First-principles data

formula  system  theory  remark  result
amorphous gallium zinc oxide with an atomic Ga:Zn ratio of 1:1  Ga atom (bonded to 5 O; 3.48 Å from the defect) at an O vacancy holding one H (charge +1; as H on metal; the missing O was bonded to 3 Ga; nearest metals Ga at 1.7 Å, Ga at 2.0 Å, Ga at 2.7 Å, Zn at 3.2 Å and Zn at 3.2 Å)  r²SCAN  not checked against measurements; a learned potential made the glass; without the cell's charged background, about 0.2 eV higher per unit of positive charge; with the core hole its sign may differ  initial-state gallium 1s core-electron binding energy minus its mean value in the film without defects 0.23 eV; initial-state Ga 1s core-level binding energy shift relative to the same atom in the defect-free structure -0.04 eV
a-InGaZnO4  Ga atom (bonded to 6 O; 2.54 Å from the defect) at interstitial H (charge -1; as a hydroxyl; nearest metals Ga at 2.4 Å, Ga at 2.5 Å, Ga at 2.7 Å, In at 2.8 Å and Ga at 2.9 Å)  r²SCAN  not checked against measurements; a learned potential made the glass; it may ionize in a larger cell; metals trap two of the electrons, and in HSE06 such forms are almost never as stable as charge +1; without the cell's charged background, about 0.2 eV higher per unit of positive charge; with the core hole its sign may differ  initial-state gallium 1s core-electron binding energy minus its mean value in the film without defects -0.23 eV; initial-state Ga 1s core-level binding energy shift relative to the same atom in the defect-free structure 0.24 eV
amorphous gallium zinc oxide with an atomic Ga:Zn ratio of 5:1  Ga atom (bonded to 4 O; 3.06 Å from the defect) at interstitial H (charge +1; as a hydroxyl; nearest metals Ga at 2.4 Å, Zn at 2.4 Å, Ga at 2.6 Å, Ga at 3.1 Å and Ga at 3.2 Å)  r²SCAN  not checked against measurements; a learned potential made the glass; without the cell's charged background, about 0.2 eV higher per unit of positive charge; with the core hole its sign may differ  initial-state gallium 1s core-electron binding energy minus its mean value in the film without defects 0.20 eV; initial-state Ga 1s core-level binding energy shift relative to the same atom in the defect-free structure 0.18 eV
amorphous mixed oxide of indium, gallium and zinc in the atomic proportions 2:1:1  Ga atom (bonded to 6 O; to 5 O without the defect; 2.83 Å from the defect) at interstitial H (charge +1; as a hydroxyl; nearest metals In at 2.6 Å, In at 2.8 Å, Ga at 2.8 Å, In at 2.9 Å and Ga at 3.1 Å)  r²SCAN  not checked against measurements; a learned potential made the glass; without the cell's charged background, about 0.2 eV higher per unit of positive charge; with the core hole its sign may differ  initial-state gallium 1s core-electron binding energy minus its mean value in the film without defects 0.48 eV; initial-state Ga 1s core-level binding energy shift relative to the same atom in the defect-free structure 0.34 eV
amorphous mixed oxide of indium, gallium and zinc in the atomic proportions 1:1:4  Ga atom (bonded to 4 O; 3.88 Å from the defect) at interstitial H (charge -1; as a hydroxyl; nearest metals Zn at 2.4 Å, Zn at 2.4 Å, Ga at 3.1 Å, In at 3.4 Å and Ga at 3.4 Å)  r²SCAN  not checked against measurements; a learned potential made the glass; metals trap two of the electrons, and in HSE06 such forms are almost never as stable as charge +1; without the cell's charged background, about 0.2 eV higher per unit of positive charge; with the core hole its sign may differ  initial-state gallium 1s core-electron binding energy minus its mean value in the film without defects -0.13 eV; initial-state Ga 1s core-level binding energy shift relative to the same atom in the defect-free structure 0.10 eV
amorphous In-Ga-Zn oxide (In:Ga:Zn = 2:1:2)  Ga atom (bonded to 4 O; 3.80 Å from the defect) at interstitial H (charge -1; as H on metal; nearest metals Zn at 1.6 Å, Zn at 1.7 Å, Ga at 2.8 Å, Zn at 3.3 Å and Ga at 3.3 Å)  r²SCAN  not checked against measurements; a learned potential made the glass; usually not the lowest form at this charge; without the cell's charged background, about 0.2 eV higher per unit of positive charge; with the core hole its sign may differ  initial-state gallium 1s core-electron binding energy minus its mean value in the film without defects -0.23 eV; initial-state Ga 1s core-level binding energy shift relative to the same atom in the defect-free structure 0.00 eV
amorphous gallium zinc oxide with an atomic Ga:Zn ratio of 1:5  Ga atom (bonded to 4 O; 3.02 Å from the defect) at interstitial H (charge +1; as a hydroxyl; nearest metals Zn at 2.3 Å, Zn at 2.4 Å, Zn at 2.5 Å, Zn at 2.7 Å and Zn at 3.0 Å)  r²SCAN  not checked against measurements; a learned potential made the glass; without the cell's charged background, about 0.2 eV higher per unit of positive charge; with the core hole its sign may differ  initial-state gallium 1s core-electron binding energy minus its mean value in the film without defects 0.38 eV; initial-state Ga 1s core-level binding energy shift relative to the same atom in the defect-free structure 0.13 eV
amorphous mixed oxide of indium, gallium and zinc in the atomic proportions 1:4:1  Ga atom (with a share of the trapped electrons; neighbours O at 1.89, 1.90 and 1.93 Å; nearest metal In at 2.61 Å; 1.55 Å from the defect) at an O vacancy (charge 0; the missing O was bonded to 1 In and 2 Ga; nearest metals In at 1.1 Å, Ga at 1.5 Å, Ga at 3.2 Å, Ga at 3.3 Å and Ga at 3.4 Å)  r²SCAN  not checked against measurements; a learned potential made the glass; includes a lasting rearrangement of the glass; with the core hole its sign may differ  initial-state gallium 1s core-electron binding energy minus its mean value in the film without defects 0.58 eV; initial-state Ga 1s core-level binding energy shift relative to the same atom in the defect-free structure -0.12 eV
amorphous In-Ga-Zn oxide (In:Ga:Zn = 2:3:1)  Ga atom (with a share of the trapped electrons; neighbours O at 1.89, 1.90 and 1.93 Å; nearest metal In at 2.60 Å; 2.55 Å from the defect) at interstitial H (charge -1; as a hydroxyl; nearest metals Ga at 2.5 Å, In at 2.5 Å, Ga at 2.6 Å, Ga at 3.0 Å and Ga at 3.0 Å)  r²SCAN  not checked against measurements; a learned potential made the glass; it may ionize in a larger cell; metals trap two of the electrons, and in HSE06 such forms are almost never as stable as charge +1; without the cell's charged background, about 0.2 eV higher per unit of positive charge; with the core hole its sign may differ  initial-state gallium 1s core-electron binding energy minus its mean value in the film without defects -0.06 eV; initial-state Ga 1s core-level binding energy shift relative to the same atom in the defect-free structure -0.04 eV
amorphous mixed oxide of indium, gallium and zinc in the atomic proportions 5:1:3  Ga atom (bonded to 5 O; 3.51 Å from the defect) at an O vacancy holding one H (charge -1; as H on metal; the missing O was bonded to 1 Ga and 2 Zn; nearest metals In at 1.6 Å, In at 1.8 Å, Zn at 1.9 Å, Zn at 3.5 Å and In at 3.6 Å)  r²SCAN  not checked against measurements; a learned potential made the glass; it may ionize in a larger cell; metals trap two of the electrons, and in HSE06 such forms are almost never as stable as charge +1; without the cell's charged background, about 0.2 eV higher per unit of positive charge; with the core hole its sign may differ  initial-state gallium 1s core-electron binding energy minus its mean value in the film without defects 0.11 eV; initial-state Ga 1s core-level binding energy shift relative to the same atom in the defect-free structure -0.10 eV
amorphous indium gallium oxide with an atomic In:Ga ratio of 1:5  Ga atom (bonded to 4 O; 3.95 Å from the defect) at an O vacancy holding two H (charge 0; as two H on metals; the missing O was bonded to 1 In and 3 Ga; nearest metals Ga at 2.1 Å, Ga at 2.1 Å, In at 2.3 Å, Ga at 2.8 Å and In at 3.5 Å)  r²SCAN  not checked against measurements; a learned potential made the glass; with the core hole its sign may differ  initial-state gallium 1s core-electron binding energy minus its mean value in the film without defects -0.09 eV; initial-state Ga 1s core-level binding energy shift relative to the same atom in the defect-free structure -0.17 eV
amorphous mixed oxide of indium, gallium and zinc in the atomic proportions 4:2:3  Ga atom (neighbours O at 1.81, 1.84, 1.85 and 1.93 Å; nearest metal Ga at 3.15 Å; 3.72 Å from the defect) at interstitial H (charge +1; as a hydroxyl; nearest metals Ga at 2.3 Å, Zn at 2.4 Å, Ga at 2.8 Å, In at 3.1 Å and Zn at 3.2 Å)  r²SCAN  not checked against measurements; a learned potential made the glass; without the cell's charged background, about 0.2 eV higher per unit of positive charge; with the core hole its sign may differ  initial-state gallium 1s core-electron binding energy minus its mean value in the film without defects 0.35 eV; initial-state Ga 1s core-level binding energy shift relative to the same atom in the defect-free structure 0.25 eV
amorphous mixed oxide of indium, gallium and zinc in the atomic proportions 3:1:1  Ga atom (bonded to 4 O; 3.13 Å from the defect) at interstitial H (charge +1; as a hydroxyl; nearest metals Zn at 2.4 Å, Zn at 2.4 Å, In at 2.6 Å, Zn at 2.8 Å and Zn at 2.9 Å)  r²SCAN  not checked against measurements; a learned potential made the glass; without the cell's charged background, about 0.2 eV higher per unit of positive charge; with the core hole its sign may differ  initial-state gallium 1s core-electron binding energy minus its mean value in the film without defects -0.07 eV; initial-state Ga 1s core-level binding energy shift relative to the same atom in the defect-free structure 0.19 eV
amorphous In-Ga-Zn oxide (In:Ga:Zn = 1:3:2)  Ga atom (bonded to 4 O; 3.58 Å from the defect) at an O vacancy holding two H (charge 0; as two H on metals; the missing O was bonded to 2 Ga and 1 Zn; nearest metals Ga at 1.7 Å, Zn at 2.0 Å, Ga at 2.0 Å, Ga at 3.1 Å and In at 3.4 Å)  r²SCAN  not checked against measurements; a learned potential made the glass; with the core hole its sign may differ  initial-state gallium 1s core-electron binding energy minus its mean value in the film without defects 0.22 eV; initial-state Ga 1s core-level binding energy shift relative to the same atom in the defect-free structure -0.03 eV
amorphous Ga-Zn oxide (Ga:Zn = 1:2)  Ga atom (bonded to 3 O and 1 H; to 4 O without the defect; 1.76 Å from the defect) at an O vacancy holding two H (charge +2; as one H on metal and a hydroxyl; the missing O was bonded to 2 Ga and 1 Zn; nearest metals Ga at 1.8 Å, Ga at 1.9 Å, Zn at 2.3 Å, Zn at 2.7 Å and Zn at 3.6 Å)  r²SCAN  not checked against measurements; a learned potential made the glass; without the cell's charged background, about 0.2 eV higher per unit of positive charge; with the core hole its sign may differ  initial-state gallium 1s core-electron binding energy minus its mean value in the film without defects 0.95 eV; initial-state Ga 1s core-level binding energy shift relative to the same atom in the defect-free structure 0.76 eV
amorphous In-Ga oxide (In:Ga = 3:1)  Ga atom (neighbours O at 1.83, 1.87, 1.89, 1.89 and 2.21 Å; nearest metal In at 2.82 Å), defect-free, quenched sample 4  r²SCAN  not checked against measurements; a learned potential made the glass  initial-state gallium 1s core-electron binding energy minus its mean value in the film without defects 0.03 eV
amorphous mixed oxide of indium, gallium and zinc in the atomic proportions 1:1:2  Ga atom (bonded to 4 O and 1 H; to 5 O without the defect; 2.02 Å from the defect) at an O vacancy holding one H (charge -1; as H on metal; the missing O was bonded to 1 In, 1 Ga and 2 Zn; nearest metals In at 1.7 Å, In at 2.1 Å, Zn at 2.2 Å, Ga at 2.7 Å and Zn at 3.2 Å)  r²SCAN  not checked against measurements; a learned potential made the glass; metals trap two of the electrons, and in HSE06 such forms are almost never as stable as charge +1; includes a lasting rearrangement of the glass; without the cell's charged background, about 0.2 eV higher per unit of positive charge; with the core hole its sign may differ  initial-state gallium 1s core-electron binding energy minus its mean value in the film without defects -0.04 eV; initial-state Ga 1s core-level binding energy shift relative to the same atom in the defect-free structure 0.33 eV
amorphous In-Ga oxide (In:Ga = 1:1)  Ga atom (bonded to 4 O; 2.85 Å from the defect) at an O vacancy holding one H (charge +1; as H on metal; the missing O was bonded to 2 In and 1 Ga; nearest metals In at 1.8 Å, In at 2.0 Å, Ga at 2.8 Å, In at 3.6 Å and Ga at 3.7 Å)  r²SCAN  not checked against measurements; a learned potential made the glass; includes a lasting rearrangement of the glass; without the cell's charged background, about 0.2 eV higher per unit of positive charge; with the core hole its sign may differ  initial-state gallium 1s core-electron binding energy minus its mean value in the film without defects -0.02 eV; initial-state Ga 1s core-level binding energy shift relative to the same atom in the defect-free structure 0.11 eV
a-Ga2O3  Ga atom (bonded to 4 O; 3.82 Å from the defect) at interstitial H (charge -1; as a hydroxyl; nearest metals Ga at 2.6 Å, Ga at 2.6 Å, Ga at 2.8 Å, Ga at 2.9 Å and Ga at 3.1 Å)  r²SCAN  not checked against measurements; a learned potential made the glass; metals trap two of the electrons, and in HSE06 such forms are almost never as stable as charge +1; includes a lasting rearrangement of the glass; without the cell's charged background, about 0.2 eV higher per unit of positive charge; with the core hole its sign may differ  initial-state gallium 1s core-electron binding energy minus its mean value in the film without defects -0.20 eV; initial-state Ga 1s core-level binding energy shift relative to the same atom in the defect-free structure 0.13 eV
amorphous mixed oxide of indium, gallium and zinc in the atomic proportions 1:3:6  Ga atom (bonded to 4 O; 3.88 Å from the defect) at interstitial H (charge -1; as a hydroxyl; nearest metals Zn at 2.3 Å, Zn at 2.4 Å, Ga at 2.4 Å, Zn at 2.7 Å and Zn at 2.9 Å)  r²SCAN  not checked against measurements; a learned potential made the glass; metals trap two of the electrons, and in HSE06 such forms are almost never as stable as charge +1; without the cell's charged background, about 0.2 eV higher per unit of positive charge; with the core hole its sign may differ  initial-state gallium 1s core-electron binding energy minus its mean value in the film without defects 0.10 eV; initial-state Ga 1s core-level binding energy shift relative to the same atom in the defect-free structure 0.02 eV
amorphous In-Ga oxide (In:Ga = 1:2)  Ga atom (bonded to 5 O; 3.52 Å from the defect) at interstitial H (charge -1; as H on metal; nearest metals Ga at 1.8 Å, In at 1.9 Å, In at 2.7 Å, Ga at 2.9 Å and Ga at 3.4 Å)  r²SCAN  not checked against measurements; a learned potential made the glass; usually not the lowest form at this charge; without the cell's charged background, about 0.2 eV higher per unit of positive charge; with the core hole its sign may differ  initial-state gallium 1s core-electron binding energy minus its mean value in the film without defects -0.10 eV; initial-state Ga 1s core-level binding energy shift relative to the same atom in the defect-free structure -0.12 eV
amorphous mixed oxide of indium, gallium and zinc in the atomic proportions 2:2:1  Ga atom (neighbours O at 1.84, 1.92, 1.95, 2.02 and 2.17 Å; nearest metal Zn at 3.08 Å; 2.49 Å from the defect) at interstitial H (charge +1; as a hydroxyl; nearest metals Ga at 2.5 Å, Zn at 2.6 Å, In at 2.8 Å, In at 2.8 Å and In at 3.0 Å)  r²SCAN  not checked against measurements; a learned potential made the glass; without the cell's charged background, about 0.2 eV higher per unit of positive charge; with the core hole its sign may differ  initial-state gallium 1s core-electron binding energy minus its mean value in the film without defects 0.45 eV; initial-state Ga 1s core-level binding energy shift relative to the same atom in the defect-free structure 0.51 eV
amorphous mixed oxide of indium, gallium and zinc in the atomic proportions 3:1:2  Ga atom (bonded to 4 O; 3.89 Å from the defect) (the lower in shift of 2 such) at an O vacancy holding two H (charge 0; as two H on metals; the missing O was bonded to 4 In; nearest metals In at 1.9 Å, In at 2.2 Å, In at 2.4 Å, In at 2.4 Å and Ga at 3.4 Å)  r²SCAN  not checked against measurements; a learned potential made the glass; with the core hole its sign may differ  initial-state gallium 1s core-electron binding energy minus its mean value in the film without defects -0.28 eV; initial-state Ga 1s core-level binding energy shift relative to the same atom in the defect-free structure -0.36 eV
amorphous mixed oxide of indium, gallium and zinc in the atomic proportions 1:2:1  Ga atom (bonded to 4 O; to 5 O without the defect; 3.65 Å from the defect) at interstitial H (charge -1; as a hydroxyl; nearest metals Ga at 2.4 Å, In at 2.5 Å, Ga at 2.8 Å, Ga at 2.9 Å and In at 3.0 Å)  r²SCAN  not checked against measurements; a learned potential made the glass; it may ionize in a larger cell; metals trap two of the electrons, and in HSE06 such forms are almost never as stable as charge +1; includes a lasting rearrangement of the glass; without the cell's charged background, about 0.2 eV higher per unit of positive charge; with the core hole its sign may differ  initial-state gallium 1s core-electron binding energy minus its mean value in the film without defects -0.10 eV; initial-state Ga 1s core-level binding energy shift relative to the same atom in the defect-free structure -0.04 eV
amorphous Ga-Zn oxide (Ga:Zn = 2:1)  Ga atom (bonded to 4 O; 3.74 Å from the defect) at an O vacancy holding one H (charge -1; as H on metal; the missing O was bonded to 2 Ga and 2 Zn; nearest metals Ga at 1.1 Å, Ga at 1.7 Å, Zn at 2.5 Å, Ga at 3.2 Å and Zn at 3.4 Å)  r²SCAN  not checked against measurements; a learned potential made the glass; metals trap two of the electrons, and in HSE06 such forms are almost never as stable as charge +1; includes a lasting rearrangement of the glass; without the cell's charged background, about 0.2 eV higher per unit of positive charge; with the core hole its sign may differ  initial-state gallium 1s core-electron binding energy minus its mean value in the film without defects -0.16 eV; initial-state Ga 1s core-level binding energy shift relative to the same atom in the defect-free structure -0.20 eV